DFT results

According to DFT-r2SCAN, decohesion at a (111) layer of phosphorus atoms substituting for iridium in Ir (iridium) in No. 225 (3.91 P atoms/nm² (1 per 4 primitive surface cells), charge-neutral supercell, cleaved between atomic layers 2.22 Å apart) has a traction at a rigid opening displacement of 0.25 Å of 30.5 GPa, a traction at a rigid opening displacement of 0.45 Å of 34.7 GPa, a traction at a rigid opening displacement of 0.65 Å of 31.7 GPa, a traction at a rigid opening displacement of 0.9 Å of 24.9 GPa, a traction at a rigid opening displacement of 1.4 Å of 12.8 GPa and a traction at a rigid opening displacement of 2.2 Å of 3.80 GPa.

At the rev-vdW-DF2 level, a bilayer of α-In2Se3-type Ga2Te3 (fourfold side down) on α-In2Se3-type Ga2Te3 (fourfold side up) in AcBbA BcCaB stacking (sites lettered from the bottom, anions in capitals) (remark: not checked against measurements; rough, as the gap is nearly or fully closed; a layer's own planes slip at some shifts, so it may keep its form only by symmetry) shows a calculated band gap of 0.07 eV.

According to harmonic transition-state theory on rev-vdW-DF2, the reaction MoO2(acac)2* + O* → MoO2(CH3C(O)CHC(CH2)O)(acac)* + OH* on Mo(321) (acac: acetylacetonate) (remark: this method missed its lab check on barriers; the barrier may be far too high, as the path may not begin at the reactant's lowest pose) has a base-10 logarithm of the per-site forward rate constant in s⁻¹ at 200 °C and unit coverages of -3.6, a base-10 logarithm of the per-site forward rate constant in s⁻¹ at 300 °C and unit coverages of -1.0, a base-10 logarithm of the per-site forward rate constant in s⁻¹ at 400 °C and unit coverages of 0.8 and a log10 of the reverse rate coefficient in s⁻¹ per surface site at 300 °C, for unit coverages of the reacting species of -5.9.

According to DFT-PBEsol, Pd diffusion within the Σ5 symmetric tilt grain boundary with (210) boundary plane and [001] tilt axis in fcc Cu (remark: the same calculation in r2SCAN missed its lab check) has an activation energy for diffusion along [001] (including any defect formation energy) of 1.19 eV, an activation energy for diffusion along [1-20] (including any defect formation energy) of 1.28 eV, a minimum activation energy over directions, referenced to bulk diffusion of -1.02 eV and an E<sub>a</sub>,gb(min) − E<sub>a</sub>,bulk + ΔE<sub>seg</sub> of -1.34 eV.

According to r2SCAN+rVV10, a freestanding anatase-phase (I41/amd) TiO<sub>2</sub> nanosheet with (101) faces and 6 cation layers ((2×1) slab cell, clean, 2 Nd-for-Ti substitution and 1 V_O per 39 Å² surface unit cell, dopants in the surface cation plane) (remark: not checked against measurements; the k-mesh can miss a band edge; 4f levels left out) has an ionization potential (IP) at the face nearest the dopants of 5.93 eV, an energy from the valence band maximum to the vacuum level at the far face of 7.69 eV, an electron affinity χ on the dopant side of 3.26 eV, an E<sub>EA</sub> at the face opposite the dopant side of 5.02 eV and a calculated band gap (counting any surface states) of 2.67 eV.

At the r2SCAN on HSE06 geometries level, La on Hf's site next to a vacancy of O in HfZrO4 in Pc (polar orthorhombic phase, Hf and Zr in alternate (001) planes, charge +2, spin 1/2, on the O site with 2 Hf and 1 Zr at a mean 2.11 Å, about C1 symmetry, nucleus: Zr with 7 O at 2.03 to 2.28 Å, 2.28 Å from the atom with the most spin) (remark: the defect's images may have set the spin's place) shows a ⁹¹Zr quadrupole coupling constant C<sub>Q</sub> of -33.1 MHz and a spin-up minus spin-down electron count in the atom's Voronoi cell of -0.006 electrons.

At the r2SCAN+rVV10 level, one NH3 molecule in amorphous GeS<sub>2</sub> network (at one cell's bottleneck, in a ring of 11 Ge and 11 S atoms, centred 2.4 Å from the nearest atom of the undisturbed glass, closest contact H to S 2.24 Å, at the transition state) (remark: a learned potential made the glass; the barrier is only a lower bound for its path; a lower path may be missing) shows a net AIM charge on the molecule of -0.02 e, an internuclear distance of the longest bond in the molecule of 1.019 angstrom, a maximum displacement d<sub>max</sub> of any glass atom of 0.74 angstrom and an E<sub>strain</sub> (glass) of 0.43 eV.

At the DFT-PBEsol level, the Mo monomer on Al(111) with a quarter of the first-layer atoms replaced by Si (remark: not checked against measurements; the adatom is metastable, as it's lower once it enters or rearranges the surface; the added element's arrangement is assumed) shows a ΔE<sub>hop</sub>, easy direction of 1.271 eV and an adatom–substrate atom exchange barrier of 0.171 eV.

At the r2SCAN on r2SCAN+rVV10 geometries level, a Mo atom (in ClMoO2; bonded to 2 O and Cl, and to Si of the surface) of reacted MoO2Cl2 (split into ClMoO2 (on Si) and Cl (on Si)) on Si(100)-p(2×2) (clean, buckled dimers) (at a coverage of 0.85/nm²) (remark: other products may be lower) shows a ground-state Bader charge of Mo of 1.57 e and a Mo local magnetic moment (spin part, ground state) of 1.60 μ_B.

At the LAK with a full core hole on r2SCAN geometries level, an O atom (neighbours Ga at 1.81 Å (which has 4 O), In at 2.10 Å (5 O), In at 2.16 Å (6 O)) in non-crystalline In–Ga–Zn oxide with [In]:[Ga]:[Zn] = 5:1:3 (defect-free, melt-quenched sample 5, broadened by 1 eV, energy scale aligned to the experimental peak of ZnO) (remark: not checked against measurements; a learned potential made the glass) shows a peak absorption cross section at the oxygen K edge (1st peak out of 3) of 0.91 Mb, a σ<sub>peak</sub> (O K-edge, 2nd of 3 peaks) of 0.81 Mb and an O K-edge absorption cross section at the 3rd of 3 peaks of 0.43 Mb.

At the r2SCAN on HSE06 geometries level, Zn on the B site in BN (boron nitride) in No. 216 (charge 0, spin 1/2, about C3v symmetry, nucleus: N with 3 B at 1.50 to 1.53 Å and 1 Zn at 1.81 Å, 2.96 Å from the atom with the most spin, mean of 3 alike) (remark: in a test radical the isotropic part was over 25% off the all-electron value) shows a ¹⁴N isotropic hyperfine coupling constant of 2.23 MHz and a ¹⁴N dipolar HFCC A<sub>dip</sub> (A∥ = A<sub>iso</sub> + 2A_dip) of 2.90 MHz.

According to harmonic transition-state theory on rev-vdW-DF2, the SiH<sub>2</sub>CH<sub>3</sub>–H bond-breaking step SiH<sub>3</sub>CH<sub>3</sub>* → SiH<sub>2</sub>CH<sub>3</sub>* + H* on Si-terminated CoSi<sub>2</sub>(111) with 1.3 iPr-amd nm⁻² preadsorbed (1.49 nm² cell, iPr-amd: N,N'-diisopropylacetamidinate) (remark: this method missed its lab check on clean surfaces' barriers) has a base-10 logarithm of the forward reaction rate constant in s⁻¹ at 200 °C of 4.0, a base-10 logarithm of the forward reaction rate constant in s⁻¹ at 300 °C of 5.2, a base-10 logarithm of the forward reaction rate constant in s⁻¹ at 400 °C of 6.1, a log10 of the reverse rate coefficient in s⁻¹ per surface site at 300 °C, for unit coverages of the reacting species of 0.7 and a log10(reaction probability per collision from the gas) at 300 °C, site blocking by the layer ignored of -7.3.

According to DFT-HSE06, a vacancy of Al in theta-Al2O3 in C2/m (on the Al site with 4 O neighbours at a mean 1.77 Å, net spin 2 μB at charge +1 and 3 μB at charge 0) (remark: the spin is unsure; one vibration describes it poorly; from an extrapolated curve; such values missed their lab check) has a Huang–Rhys factor in charge state 0, starting from the geometry of charge state +1 of 130.

At the DD-r2SCAN level, Al on the Ge site adjacent to P on the Ge site in alpha-quartz germanium oxide (most stable geometry for each charge state) (remark: not checked against measurements) shows a trace of the relaxation volume tensor for q = +1, E<sub>F</sub> at the VBM of -6.2 Å³ and an Ω<sub>rel</sub> for q = +1 with E<sub>F</sub> at the conduction-band minimum of 1.3 Å³.

At the PW6B95-D3(BJ)//ωB97X-D3(BJ) level, the reactant complex of the gas-phase ligand exchange Ti(CH3)2Cp2 + AlH3 → TiH(CH3)2Cp + AlH2Cp (S = 0) (remark: not checked against measurements) shows an enthalpy relative to the separated reactants at 298 K of -58.7 kJ/mol.

At the HSE06 on r2SCAN geometries level, an In atom (bonded to 5 O; 3.70 Å from the defect) at an O vacancy (charge +2; the missing O was bonded to 3 In; nearest metals In at 2.3 Å, In at 2.4 Å, In at 2.4 Å, In at 3.2 Å and In at 3.5 Å) in amorphous indium zinc oxide with an atomic In:Zn ratio of 5:1 (remark: such values missed their lab check, which had only other elements; a learned potential made the glass) shows a C_Q (e²qQ/h) of ¹¹⁵In of 217 MHz.